{"formula": "In-Ga-O in the amorphous phase (In:Ga at. ratio 1:2)", "case": "O atom (bonded to 1 In and 2 Ga; 2.66 Å from the defect) at an O vacancy holding two H (charge 0; as two H on metals; the missing O was bonded to 2 In and 1 Ga; nearest metals Ga at 1.9 Å, Ga at 2.7 Å, In at 2.9 Å, Ga at 3.2 Å and In at 3.3 Å)", "xc": "r2SCAN meta-GGA", "remark": "not checked against measurements; a learned potential made the glass; with the core hole its sign may differ", "O 1s XPS binding energy shift (initial-state approximation) referenced to the mean of all O sites in the defect-free film [eV]": -0.78, "ΔEB(O 1s, initial state) with respect to the same site in the defect-free cell [eV]": -0.66}
{"formula": "InAlP2", "sg": "P-4m2", "case": "Pd on In's site", "xc": "DD-RSH-CAM", "d_min(Pd–P), q = +1 [Å]": 2.37, "displacement of Pd from the lattice site in charge state +1 [Å]": 0.02, "d_min(Pd–P), q = 0 [Å]": 2.35, "displacement of Pd from the lattice site in charge state 0 [Å]": 0.05, "d_min(Pd–P), q = -1 [Å]": 2.41, "displacement of Pd from the lattice site in charge state -1 [Å]": 0.01}
{"formula": "Al₂O₃/Ge(001) interface", "case": "Ge dangling bond (backed by three Ge) with N in place of the Ge (charge -2; 1.2 Å into the Ge from the interface; nearest its centre are N at 0.0 Å, Ge at 1.9 Å and Ge at 1.9 Å) in a stack", "xc": "PBEsol on HSE06 geometries", "remark": "atoms' shifts narrowly missed their lab check; one small model of the interface", "defect-induced initial-state O 1s CLS of a single atom at 4.2 Å from the centre of the defect [eV]": -0.30}
{"formula": "In-Ga-O in the amorphous phase (In:Ga at. ratio 1:1)", "case": "In atom (bonded to 6 O; 3.52 Å from the defect) at an O vacancy (charge +2; the missing O was bonded to 1 In and 2 Ga; nearest metals Ga at 2.1 Å, In at 2.3 Å, Ga at 2.4 Å, Ga at 3.0 Å and In at 3.5 Å)", "xc": "LAK on r²SCAN geometries", "remark": "such values missed their lab check, which had only other elements; a learned potential made the glass", "indium-115 quadrupolar coupling C_Q [MHz]": 108}
{"formula": "zinc-blende GaAs", "sg": "F-43m", "case": "B on Ga's site next to a vacancy of Ga, charge -1, spin 1, about Cs symmetry, nucleus: As with 4 Ga at 2.45 to 2.48 Å, 6.87 Å from the atom with the most spin, mean of 2 alike", "xc": "PBEsol on HSE06 geometries", "quadrupole coupling constant e²qQ/h of ⁷⁵As [MHz]": 10.8, "local spin population from Voronoi analysis [electrons]": 0.041}
{"formula": "bilayer of α-In2Se3-type Al2Se3 (fourfold side down) in AbBcA CaAbC stacking", "case": "sites labeled bottom to top, uppercase for anions and lowercase for cations", "xc": "HSE06-D3(BJ) on r²SCAN+rVV10 geometries", "remark": "not checked against measurements; sensitive to the layer spacing, which this method didn't relax", "energy of this stacking minus that of AbBcA BcCaB stacking [meV per unit cell]": 6.92}
{"formula": "trigonal silicon nitride", "sg": "P31c", "case": "α-Si₃N₄-type, uniaxial tension along [101̄0], other stresses relaxed", "xc": "r2SCAN meta-GGA", "ε_trans along [12̄10] at ε_axial = +1% [%]": -0.3, "ε_trans along [12̄10] at ε_axial = +2.5% [%]": -0.7, "ε_trans along [12̄10] at ε_axial = +5% [%]": -1.3, "ε_trans along [12̄10] at ε_axial = +7.5% [%]": -1.8, "ε_trans along [12̄10] at ε_axial = +10% [%]": -2.3, "ε_trans along [12̄10] at ε_axial = +12.5% [%]": -2.7}
{"formula": "(Sc_Mg)_1(Li_Mg)_1 in rock-salt MgO, 16-f.u. cell", "case": "most stable ordering identified (I4/mmm), optimized at zero stress", "xc": "r²SCAN+rVV10", "remark": "not checked against measurements", "calculated band-gap energy [eV]": 5.81}
{"formula": "Ge(110) surface with each topmost Ge atom bonded to one H atom", "case": "etch step (*Ge)(*GeH)Ge(OH)2 + H2O(g) → (*GeH)Ge(OH)3 + *GeH (H2O breaking the Ge-Ge back bond; once the site has reacted with 1 H2O), 1.36 nm² surface cell", "xc": "r²SCAN+rVV10", "ΔZPE‡ (relative to the adsorbed state) [eV]": -0.03, "ΔZPE (separated reactants → TS) [eV]": 0.07, "ZPE correction to E_ads (before reaction) [eV]": 0.1, "ΔZPE of reaction, from isolated reactants to product [eV]": -0.03}
{"formula": "amorphous In-Ga-Zn oxide (In:Ga:Zn = 1:1:2)", "case": "Zn atom (bonded to 4 O at 1.87 to 2.07 Å), defect-free, quenched sample 8", "xc": "r²SCAN with semicore states", "remark": "such values missed their lab check; a learned potential made the glass", "electric quadrupole interaction constant C_Q(⁶⁷Zn) [MHz]": -25.9}
{"formula": "cubic boron nitride", "sg": "F4̄3m", "case": "cleavage along the (110) plane, cut between planes 1.28 Å apart, B+N terminated on both sides, reconstructed in a 2.55 × 7.22 Å cell", "xc": "HSE06 on r²SCAN geometries", "remark": "not checked against measurements", "Griffith work of fracture after relaxation (both fracture surfaces together, lowest-energy structure identified by r2SCAN) [J/m²]": 5.95}
{"formula": "cubic cobalt", "sg": "Fm3̄m", "case": "densely packed, square-faceted A step on the (111) facet, vicinal model: unreconstructed (335), single-height steps, terrace width = 7.8 Å", "xc": "LDA on rescaled PBEsol geometries", "remark": "such dipoles came out smaller than the few measured ones", "step-edge dipole p_step per unit cell along the step (positive if the work function drops) [D]": 0.192}
{"formula": "TiSi2", "sg": "Fddd", "case": "free-standing 1.24 nm thick (010) film, with a the shortest axis and c the longest, 18 atomic layers, both faces Si-terminated and cut 0.72 Å above the next Ti layer, with 4.9 Cl atoms/nm² adsorbed in an ordered layer on the top face, 300 K, current along [10-1]", "xc": "RPBE on rescaled r²SCAN geometries", "remark": "not checked against measurements", "width-normalised ballistic conductance for a chemical potential shift of -0.2 eV [G₀/nm]": 6.41, "width-normalised ballistic conductance for a chemical potential shift of -0.1 eV [G₀/nm]": 5.89, "width-normalised ballistic conductance for a chemical potential shift of +0.1 eV [G₀/nm]": 5.14, "width-normalised ballistic conductance for a chemical potential shift of +0.2 eV [G₀/nm]": 5.00}
{"formula": "4H-SiC", "sg": "P63mc", "case": "B on C's site next to Mg on Si's site, on the hexagonal site of Si and the quasi-cubic site of C, net spin 2 μB at charge +1 and 1 μB at charge 0, in a metastable form at charge +1", "xc": "DD-r²SCAN", "remark": "one charge is never the lowest (negative U); such values missed their lab check", "reorganisation energy λ for q = +1, starting at the q = 0 equilibrium geometry [eV]": 0.29, "Huang–Rhys factor S for relaxation in charge state +1 from the geometry of charge state 0": 4.5, "effective phonon energy ħΩ in charge state +1, along the +1/0 configuration coordinate [meV]": 52, "reorganisation energy λ for q = 0, starting at the q = +1 equilibrium geometry [eV]": 0.34, "Huang–Rhys factor S for relaxation in charge state 0 from the geometry of charge state +1": 4.9, "effective phonon energy ħΩ in charge state 0, along the +1/0 configuration coordinate [meV]": 61}
{"formula": "cubic nickel(301) surface", "sg": "Fm3̄m", "case": "unreconstructed (100) vicinal", "xc": "LDA on rescaled PBEsol geometries", "remark": "not checked against measurements", "surface energy γ [J/m²]": 3.08, "measured": "Ni (Fm-3m): mean surface energy 1.94 J/m² (at melting point, in vacuum, zero creep)"}
{"formula": "C", "sg": "Fd-3m", "case": "Al on C's site next to Si on C's site, in its lowest form at each charge", "xc": "HSE06 hybrid DFT", "remark": "the pair may not be bound", "change in defect formation energy at -1.5% volumetric strain under hydrostatic deformation, charge state 0 [meV]": 781, "change in defect formation energy at +1.5% volumetric strain under hydrostatic deformation, charge state 0 [meV]": -770, "ΔEf at -2% biaxial strain in the (001) plane, lowest-energy defect orientation, q = 0 [meV]": 1809, "ΔEf at +2% biaxial strain in the (001) plane, lowest-energy defect orientation, q = 0 [meV]": -1830, "formation enthalpy change of the defect in charge state 0 with uniaxial loading along [110] to -1% strain, preferred orientation [meV]": 333, "formation enthalpy change of the defect in charge state 0 with uniaxial loading along [110] to +1% strain, preferred orientation [meV]": -559}